{"formula": "orthorhombic sodium tantalate", "sg": "Pnma", "xc": "the study of doping limits (r2SCAN, against HSE06's band edges)", "n-type pinning energy below the CBM [eV]": -0.64}
{"formula": "Ba2AlSe4", "sg": "P21/c", "xc": "the study of doping limits (r2SCAN+rVV10, against HSE06's band edges)", "n-type pinning energy below the CBM [eV]": 0.37, "p-type doping limit above the VBM [eV]": 0.10, "larger of the n-type and p-type doping limits [eV]": 0.37}
{"formula": "ordered CuIn0.5Al0.5Se2", "sg": "I-4", "xc": "the study of doping limits (r2SCAN+rVV10, against HSE06's band edges)", "n-type pinning energy below the CBM [eV]": 0.47, "p-type doping limit above the VBM [eV]": -0.16}
{"formula": "orthorhombic perovskite sodium antimonate", "xc": "the study of doping limits (r2SCAN, against HSE06's band edges)", "n-type pinning energy below the CBM [eV]": -1.38, "p-type doping limit above the VBM [eV]": 1.17}
{"formula": "3R-zirconium dichloride", "xc": "the study of doping limits (r2SCAN+rVV10, against HSE06's band edges)", "n-type pinning energy below the CBM [eV]": -0.558, "p-type doping limit above the VBM [eV]": -1.09}
{"formula": "sodium stannate", "sg": "C2/m", "xc": "the study of doping limits (r2SCAN, against HSE06's band edges)", "n-type pinning energy below the CBM [eV]": -0.50}
{"formula": "C6H4SBr2", "sg": "P2_1/c", "xc": "the study of doping limits (r2SCAN+rVV10, against HSE06's band edges)", "n-type pinning energy below the CBM [eV]": 2.21}
{"formula": "Pr2PtO4", "sg": "Cmce", "xc": "the study of doping limits (r2SCAN, against HSE06's band edges)", "n-type pinning energy below the CBM [eV]": 0.66, "p-type doping limit above the VBM [eV]": 0.26, "min(n-type doping limit below CBM, p-type doping limit above VBM) [eV]": 0.26}
{"formula": "Tl2MgSnS4", "sg": "I-42m", "xc": "the study of doping limits (r2SCAN, against HSE06's band edges)", "n-type pinning energy below the CBM [eV]": 0.34}
{"formula": "lanthanum borogermanate stillwellite", "sg": "P3_1", "xc": "the study of doping limits (r2SCAN, against HSE06's band edges)", "n-type pinning energy below the CBM [eV]": 1.92, "p-type doping limit above the VBM [eV]": 1.39}
{"formula": "CaZrV2O8", "sg": "I-4m2", "xc": "the study of doping limits (r2SCAN, against HSE06's band edges)", "n-type pinning energy below the CBM [eV]": 0.40, "p-type doping limit above the VBM [eV]": 2.52}
{"formula": "antifluorite rubidium telluride", "xc": "the study of doping limits (r2SCAN, against HSE06's band edges)", "n-type pinning energy below the CBM [eV]": -0.83, "p-type doping limit above the VBM [eV]": 0.57}
{"formula": "CaMg2As2", "sg": "P-3m1", "xc": "the study of doping limits (r2SCAN+rVV10, against HSE06's band edges)", "n-type pinning energy below the CBM [eV]": -0.19, "p-type doping limit above the VBM [eV]": -0.48}
{"formula": "Y3BiS6", "sg": "P2_1/m", "xc": "the study of doping limits (r2SCAN, against HSE06's band edges)", "n-type pinning energy below the CBM [eV]": 0.74, "p-type doping limit above the VBM [eV]": 0.55}
{"formula": "CdGaON", "sg": "Pca2_1", "xc": "the study of doping limits (r2SCAN+rVV10, against HSE06's band edges)", "n-type pinning energy below the CBM [eV]": -1.14, "p-type doping limit above the VBM [eV]": 1.69}
{"formula": "CaY2S4", "sg": "Pnma", "xc": "the study of doping limits (r2SCAN, against HSE06's band edges)", "n-type pinning energy below the CBM [eV]": -0.54, "p-type doping limit above the VBM [eV]": 1.10}
{"formula": "Cu2Ga2Te3Se", "sg": "C2", "xc": "the study of doping limits (r2SCAN+rVV10, against HSE06's band edges)", "n-type pinning energy below the CBM [eV]": 0.689, "p-type doping limit above the VBM [eV]": -0.35}
{"formula": "ordered AlSb0.5P0.5", "sg": "I-42d", "xc": "the study of doping limits (r2SCAN, against HSE06's band edges)", "n-type pinning energy below the CBM [eV]": -0.56, "p-type doping limit above the VBM [eV]": -0.32}
{"formula": "Ba3GaN3", "sg": "P6_3/m", "xc": "the study of doping limits (r2SCAN, against HSE06's band edges)", "n-type pinning energy below the CBM [eV]": -0.851, "p-type doping limit above the VBM [eV]": 1.03}
{"formula": "Ag2CdSnTeSe3", "sg": "Cm", "xc": "the study of doping limits (r2SCAN+rVV10, against HSE06's band edges)", "n-type pinning energy below the CBM [eV]": -0.05, "p-type doping limit above the VBM [eV]": 0.03}
{"formula": "ordered Cu2Hg0.6Zn0.4SnS4", "sg": "C2", "xc": "the study of doping limits (r2SCAN, against HSE06's band edges)", "n-type pinning energy below the CBM [eV]": 0.17, "p-type doping limit above the VBM [eV]": 0.22}
{"formula": "CuAlTeS", "sg": "Cc", "xc": "the study of doping limits (r2SCAN, against HSE06's band edges)", "n-type pinning energy below the CBM [eV]": 1.351, "p-type doping limit above the VBM [eV]": -0.06}
{"formula": "Ga4SnC4", "sg": "P6_3mc", "xc": "the study of doping limits (r2SCAN, against HSE06's band edges)", "n-type pinning energy below the CBM [eV]": 1.64, "p-type doping limit above the VBM [eV]": -0.13}
{"formula": "YBiO4", "sg": "P2/c", "xc": "the study of doping limits (r2SCAN, against HSE06's band edges)", "n-type pinning energy below the CBM [eV]": -0.26, "p-type doping limit above the VBM [eV]": 1.22}
{"formula": "pyrite-type MgSe2", "xc": "the study of doping limits (r2SCAN, against HSE06's band edges)", "n-type pinning energy below the CBM [eV]": 0.84, "p-type doping limit above the VBM [eV]": -0.09}
{"formula": "AgZn2GaS4", "sg": "I-42m", "xc": "the study of doping limits (r2SCAN, against HSE06's band edges)", "n-type pinning energy below the CBM [eV]": 0.82, "p-type doping limit above the VBM [eV]": 0.63}
{"formula": "kesterite Ag2ZnSiSe4", "xc": "the study of doping limits (r2SCAN, against HSE06's band edges)", "n-type pinning energy below the CBM [eV]": 0.729, "p-type doping limit above the VBM [eV]": 0.24}
{"formula": "orthorhombic Ca2Si", "sg": "Pnma", "xc": "the study of doping limits (r2SCAN+rVV10, against HSE06's band edges)", "n-type pinning energy below the CBM [eV]": -0.735, "p-type doping limit above the VBM [eV]": -0.39}
{"formula": "YSc2N3", "sg": "P-3m1", "xc": "the study of doping limits (r2SCAN, against HSE06's band edges)", "n-type pinning energy below the CBM [eV]": -2.11, "p-type doping limit above the VBM [eV]": 0.01}
{"formula": "K5Se3", "sg": "I4/m", "xc": "the study of doping limits (r2SCAN+rVV10, against HSE06's band edges)", "n-type pinning energy below the CBM [eV]": 0.76, "p-type doping limit above the VBM [eV]": -0.10}
{"formula": "BiScTe3", "sg": "R3m", "xc": "the study of doping limits (r2SCAN+rVV10, against HSE06's band edges)", "n-type pinning energy below the CBM [eV]": 0.67, "p-type doping limit above the VBM [eV]": -0.32, "larger of the n-type and p-type doping limits [eV]": 0.67}
{"formula": "Li2CaGeO4", "sg": "I-42m", "xc": "the study of doping limits (r2SCAN, against HSE06's band edges)", "n-type pinning energy below the CBM [eV]": 1.30}